First-principles data

crystal; theory; Ga-H distance (new bond in the first product) [Å]; Ga-H Mayer bond order (new bond in the first product); Hirshfeld charge on the Ga in the first product [e]; Si-C distance (new bond in the second product) [Å]; Si-C Mayer bond order (new bond in the second product); Hirshfeld charge on the Si in the second product [e]
exchange reaction GaH2(CH3)(g) + SiH4(g) → GaH3(g) + SiH3CH3(g); ωB97X-D3(BJ); 1.57; 0.96; 0.40; 1.87; 1.10; 0.31